Simulation summary

crystal	symmetry	functional	result
hexagonal lithium iodate	P6_3, no. 173	r²SCAN	298 K rms displacement ⟨u_c²⟩^(1/2) of lithium atoms 0.124 Å; root-mean-square displacement of lithium perpendicular to the c axis at 298 K 0.137 Å; 298 K rms displacement ⟨u_c²⟩^(1/2) of iodine atoms 0.084 Å; root-mean-square displacement of iodine perpendicular to the c axis at 298 K 0.090 Å; 298 K rms displacement ⟨u_c²⟩^(1/2) of oxygen atoms 0.118 Å; root-mean-square displacement of oxygen perpendicular to the c axis at 298 K 0.115 Å
rhombohedral ordered CdTe0.25Se0.75	R3m, no. 160	r²SCAN+rVV10	298 K rms displacement ⟨u_c²⟩^(1/2) of cadmium atoms 0.162 Å; root-mean-square displacement of cadmium perpendicular to the c axis at 298 K 0.157 Å; 298 K rms displacement ⟨u_c²⟩^(1/2) of tellurium atoms 0.145 Å; root-mean-square displacement of tellurium perpendicular to the c axis at 298 K 0.155 Å; 298 K rms displacement ⟨u_c²⟩^(1/2) of selenium atoms 0.143 Å; root-mean-square displacement of selenium perpendicular to the c axis at 298 K 0.133 Å
triclinic MgGaAlTeSe3	P1, no. 1	r²SCAN+rVV10	√⟨u_a²⟩ of Al at 298 K 0.115 Å; √⟨u_b²⟩ of Al at 298 K 0.114 Å; 298 K rms displacement ⟨u_c²⟩^(1/2) of aluminum atoms 0.103 Å; √⟨u_a²⟩ of Te at 298 K 0.108 Å; √⟨u_b²⟩ of Te at 298 K 0.108 Å; 298 K rms displacement ⟨u_c²⟩^(1/2) of tellurium atoms 0.116 Å
monoclinic ordered CuGaSe1.5S0.5	C2, no. 5	r²SCAN	√⟨u_a²⟩ of Se at 298 K 0.094 Å; √⟨u_b²⟩ of Se at 298 K 0.092 Å; 298 K rms displacement ⟨u_c²⟩^(1/2) of selenium atoms 0.091 Å; √⟨u_a²⟩ of S at 298 K 0.089 Å; √⟨u_b²⟩ of S at 298 K 0.092 Å; 298 K rms displacement ⟨u_c²⟩^(1/2) of sulfur atoms 0.093 Å
orthorhombic SrAg2SiS4	I222, no. 23	r²SCAN	√⟨u_a²⟩ of Si at 298 K 0.091 Å; √⟨u_b²⟩ of Si at 298 K 0.097 Å; 298 K rms displacement ⟨u_c²⟩^(1/2) of silicon atoms 0.098 Å; √⟨u_a²⟩ of S at 298 K 0.105 Å; √⟨u_b²⟩ of S at 298 K 0.111 Å; 298 K rms displacement ⟨u_c²⟩^(1/2) of sulfur atoms 0.121 Å
monoclinic BaAg2GeSe2S2	C2, no. 5	r²SCAN+rVV10	√⟨u_a²⟩ of Ag at 298 K 0.188 Å; √⟨u_b²⟩ of Ag at 298 K 0.137 Å; 298 K rms displacement ⟨u_c²⟩^(1/2) of silver atoms 0.168 Å; √⟨u_a²⟩ of Ba at 298 K 0.107 Å; √⟨u_b²⟩ of Ba at 298 K 0.126 Å; 298 K rms displacement ⟨u_c²⟩^(1/2) of barium atoms 0.116 Å
monoclinic Mg2MnTe3	Cc, no. 9	r²SCAN+rVV10	√⟨u_a²⟩ of Te at 298 K 0.132 Å; √⟨u_b²⟩ of Te at 298 K 0.131 Å; 298 K rms displacement ⟨u_c²⟩^(1/2) of tellurium atoms 0.132 Å
monoclinic vanadium(V) oxyfluoride	P2_1/c, no. 14	r²SCAN+rVV10	√⟨u_a²⟩ of V at 298 K 0.090 Å; √⟨u_b²⟩ of V at 298 K 0.085 Å; 298 K rms displacement ⟨u_c²⟩^(1/2) of vanadium atoms 0.101 Å; √⟨u_a²⟩ of O at 298 K 0.104 Å; √⟨u_b²⟩ of O at 298 K 0.097 Å; 298 K rms displacement ⟨u_c²⟩^(1/2) of oxygen atoms 0.122 Å
monoclinic ordered AgTe0.5Se0.5S	Cc, no. 9	r²SCAN+rVV10	√⟨u_a²⟩ of Se at 298 K 0.124 Å; √⟨u_b²⟩ of Se at 298 K 0.134 Å; 298 K rms displacement ⟨u_c²⟩^(1/2) of selenium atoms 0.152 Å; √⟨u_a²⟩ of S at 298 K 0.141 Å; √⟨u_b²⟩ of S at 298 K 0.131 Å; 298 K rms displacement ⟨u_c²⟩^(1/2) of sulfur atoms 0.161 Å
orthorhombic RbV(HPO3)2	Cmc2_1, no. 36	r²SCAN+U	√⟨u_a²⟩ of H at 298 K 0.173 Å; √⟨u_b²⟩ of H at 298 K 0.175 Å; 298 K rms displacement ⟨u_c²⟩^(1/2) of hydrogen atoms 0.124 Å; √⟨u_a²⟩ of P at 298 K 0.075 Å; √⟨u_b²⟩ of P at 298 K 0.076 Å; 298 K rms displacement ⟨u_c²⟩^(1/2) of phosphorus atoms 0.095 Å
monoclinic BaMo3(BO3)4	C2, no. 5	r²SCAN+U	√⟨u_a²⟩ of Ba at 298 K 0.085 Å; √⟨u_b²⟩ of Ba at 298 K 0.081 Å; 298 K rms displacement ⟨u_c²⟩^(1/2) of barium atoms 0.088 Å; √⟨u_a²⟩ of Mo at 298 K 0.063 Å; √⟨u_b²⟩ of Mo at 298 K 0.058 Å; 298 K rms displacement ⟨u_c²⟩^(1/2) of molybdenum atoms 0.060 Å
rhombohedral ZnMnSeS	R3m, no. 160	r²SCAN	298 K rms displacement ⟨u_c²⟩^(1/2) of sulfur atoms 0.110 Å; root-mean-square displacement of sulfur perpendicular to the c axis at 298 K 0.110 Å
MnGaTaO6	P42nm	r²SCAN+U	298 K rms displacement ⟨u_c²⟩^(1/2) of oxygen atoms 0.063 Å; root-mean-square displacement of oxygen perpendicular to the c axis at 298 K 0.071 Å
hexagonal germanium monosulfide	P6_3mc, no. 186	r²SCAN+rVV10	298 K rms displacement ⟨u_c²⟩^(1/2) of germanium atoms 0.166 Å; root-mean-square displacement of germanium perpendicular to the c axis at 298 K 0.129 Å; 298 K rms displacement ⟨u_c²⟩^(1/2) of sulfur atoms 0.197 Å; root-mean-square displacement of sulfur perpendicular to the c axis at 298 K 0.108 Å
monoclinic SrCu(SeO3)2	C2/c, no. 15	r²SCAN	√⟨u_a²⟩ of Sr at 298 K 0.109 Å; √⟨u_b²⟩ of Sr at 298 K 0.108 Å; 298 K rms displacement ⟨u_c²⟩^(1/2) of strontium atoms 0.091 Å; √⟨u_a²⟩ of Cu at 298 K 0.122 Å; √⟨u_b²⟩ of Cu at 298 K 0.083 Å; 298 K rms displacement ⟨u_c²⟩^(1/2) of copper atoms 0.095 Å
Mn2CrVSe6	R3	r²SCAN	298 K rms displacement ⟨u_c²⟩^(1/2) of selenium atoms 0.097 Å; root-mean-square displacement of selenium perpendicular to the c axis at 298 K 0.089 Å
orthorhombic In2Ga3As3S3	Pmm2, no. 25	r²SCAN+rVV10	√⟨u_a²⟩ of In at 298 K 0.115 Å; √⟨u_b²⟩ of In at 298 K 0.103 Å; 298 K rms displacement ⟨u_c²⟩^(1/2) of indium atoms 0.125 Å; √⟨u_a²⟩ of Ga at 298 K 0.100 Å; √⟨u_b²⟩ of Ga at 298 K 0.105 Å; 298 K rms displacement ⟨u_c²⟩^(1/2) of gallium atoms 0.102 Å
orthorhombic Ag2BiInS4	Pmn2_1, no. 31	r²SCAN+rVV10	√⟨u_a²⟩ of In at 298 K 0.129 Å; √⟨u_b²⟩ of In at 298 K 0.160 Å; 298 K rms displacement ⟨u_c²⟩^(1/2) of indium atoms 0.148 Å; √⟨u_a²⟩ of S at 298 K 0.132 Å; √⟨u_b²⟩ of S at 298 K 0.160 Å; 298 K rms displacement ⟨u_c²⟩^(1/2) of sulfur atoms 0.166 Å
tetragonal Y2VO4(PO4)	I-4m2, no. 119	r²SCAN	298 K rms displacement ⟨u_c²⟩^(1/2) of yttrium atoms 0.059 Å; root-mean-square displacement of yttrium perpendicular to the c axis at 298 K 0.070 Å; 298 K rms displacement ⟨u_c²⟩^(1/2) of vanadium atoms 0.052 Å; root-mean-square displacement of vanadium perpendicular to the c axis at 298 K 0.068 Å; 298 K rms displacement ⟨u_c²⟩^(1/2) of phosphorus atoms 0.055 Å; root-mean-square displacement of phosphorus perpendicular to the c axis at 298 K 0.068 Å
triclinic LaCoN3	P-1, no. 2	r²SCAN	√⟨u_a²⟩ of La at 298 K 0.088 Å; √⟨u_b²⟩ of La at 298 K 0.098 Å; 298 K rms displacement ⟨u_c²⟩^(1/2) of lanthanum atoms 0.090 Å; √⟨u_a²⟩ of Co at 298 K 0.108 Å; √⟨u_b²⟩ of Co at 298 K 0.084 Å; 298 K rms displacement ⟨u_c²⟩^(1/2) of cobalt atoms 0.099 Å
rhombohedral magnesium sulphide	R3m, no. 160	r²SCAN	298 K rms displacement ⟨u_c²⟩^(1/2) of magnesium atoms 0.115 Å
monoclinic ordered MgSiAs0.5P1.5	C2, no. 5	r²SCAN	√⟨u_a²⟩ of As at 298 K 0.101 Å; √⟨u_b²⟩ of As at 298 K 0.085 Å; 298 K rms displacement ⟨u_c²⟩^(1/2) of arsenic atoms 0.087 Å; √⟨u_a²⟩ of P at 298 K 0.089 Å; √⟨u_b²⟩ of P at 298 K 0.086 Å; 298 K rms displacement ⟨u_c²⟩^(1/2) of phosphorus atoms 0.085 Å
triclinic Cs3Mo4O4(PO4)3	P1, no. 1	r²SCAN+U	√⟨u_a²⟩ of Cs at 298 K 0.183 Å; √⟨u_b²⟩ of Cs at 298 K 0.185 Å; 298 K rms displacement ⟨u_c²⟩^(1/2) of cesium atoms 0.188 Å; √⟨u_a²⟩ of Mo at 298 K 0.078 Å; √⟨u_b²⟩ of Mo at 298 K 0.080 Å; 298 K rms displacement ⟨u_c²⟩^(1/2) of molybdenum atoms 0.078 Å
Cr3Sn2Se8	C2/m	r²SCAN	√⟨u_a²⟩ of Se at 298 K 0.096 Å; √⟨u_b²⟩ of Se at 298 K 0.093 Å; 298 K rms displacement ⟨u_c²⟩^(1/2) of selenium atoms 0.098 Å
monoclinic BaAg2SiSe2S2	C2, no. 5	r²SCAN+rVV10	√⟨u_a²⟩ of Si at 298 K 0.098 Å; √⟨u_b²⟩ of Si at 298 K 0.098 Å; 298 K rms displacement ⟨u_c²⟩^(1/2) of silicon atoms 0.094 Å; √⟨u_a²⟩ of Se at 298 K 0.114 Å; √⟨u_b²⟩ of Se at 298 K 0.110 Å; 298 K rms displacement ⟨u_c²⟩^(1/2) of selenium atoms 0.105 Å
EuSnTeO6	P312	r²SCAN	298 K rms displacement ⟨u_c²⟩^(1/2) of europium atoms 0.074 Å; root-mean-square displacement of europium perpendicular to the c axis at 298 K 0.090 Å; 298 K rms displacement ⟨u_c²⟩^(1/2) of tin atoms 0.084 Å; root-mean-square displacement of tin perpendicular to the c axis at 298 K 0.062 Å; 298 K rms displacement ⟨u_c²⟩^(1/2) of tellurium atoms 0.075 Å; root-mean-square displacement of tellurium perpendicular to the c axis at 298 K 0.059 Å
CaIr(BO3)2	R-3	r²SCAN	298 K rms displacement ⟨u_c²⟩^(1/2) of calcium atoms 0.075 Å; root-mean-square displacement of calcium perpendicular to the c axis at 298 K 0.083 Å; 298 K rms displacement ⟨u_c²⟩^(1/2) of iridium atoms 0.066 Å; root-mean-square displacement of iridium perpendicular to the c axis at 298 K 0.054 Å; 298 K rms displacement ⟨u_c²⟩^(1/2) of boron atoms 0.081 Å; root-mean-square displacement of boron perpendicular to the c axis at 298 K 0.069 Å
orthorhombic Ag2CdSnSe2S2	Fmm2, no. 42	r²SCAN+rVV10	√⟨u_a²⟩ of Sn at 298 K 0.120 Å; √⟨u_b²⟩ of Sn at 298 K 0.123 Å; 298 K rms displacement ⟨u_c²⟩^(1/2) of tin atoms 0.121 Å; √⟨u_a²⟩ of Se at 298 K 0.208 Å; √⟨u_b²⟩ of Se at 298 K 0.131 Å; 298 K rms displacement ⟨u_c²⟩^(1/2) of selenium atoms 0.141 Å
BaCrAsO6	P312	r²SCAN+U	298 K rms displacement ⟨u_c²⟩^(1/2) of barium atoms 0.078 Å; root-mean-square displacement of barium perpendicular to the c axis at 298 K 0.102 Å; 298 K rms displacement ⟨u_c²⟩^(1/2) of chromium atoms 0.086 Å; root-mean-square displacement of chromium perpendicular to the c axis at 298 K 0.065 Å; 298 K rms displacement ⟨u_c²⟩^(1/2) of arsenic atoms 0.085 Å; root-mean-square displacement of arsenic perpendicular to the c axis at 298 K 0.065 Å
GaAlSbAs	R3m	r²SCAN+rVV10	298 K rms displacement ⟨u_c²⟩^(1/2) of gallium atoms 0.103 Å; root-mean-square displacement of gallium perpendicular to the c axis at 298 K 0.103 Å; 298 K rms displacement ⟨u_c²⟩^(1/2) of aluminum atoms 0.104 Å; root-mean-square displacement of aluminum perpendicular to the c axis at 298 K 0.110 Å; 298 K rms displacement ⟨u_c²⟩^(1/2) of antimony atoms 0.099 Å; root-mean-square displacement of antimony perpendicular to the c axis at 298 K 0.104 Å
Zn2Si2SbAs3	C2	r²SCAN	√⟨u_a²⟩ of Sb at 298 K 0.090 Å; √⟨u_b²⟩ of Sb at 298 K 0.086 Å; 298 K rms displacement ⟨u_c²⟩^(1/2) of antimony atoms 0.086 Å; √⟨u_a²⟩ of As at 298 K 0.085 Å; √⟨u_b²⟩ of As at 298 K 0.085 Å; 298 K rms displacement ⟨u_c²⟩^(1/2) of arsenic atoms 0.085 Å
tetragonal ordered Hg0.5Zn0.5Se2C2N2	I-4, no. 82	r²SCAN	298 K rms displacement ⟨u_c²⟩^(1/2) of mercury atoms 0.216 Å; root-mean-square displacement of mercury perpendicular to the c axis at 298 K 0.174 Å; 298 K rms displacement ⟨u_c²⟩^(1/2) of zinc atoms 0.196 Å; root-mean-square displacement of zinc perpendicular to the c axis at 298 K 0.174 Å; 298 K rms displacement ⟨u_c²⟩^(1/2) of carbon atoms 0.194 Å; root-mean-square displacement of carbon perpendicular to the c axis at 298 K 0.177 Å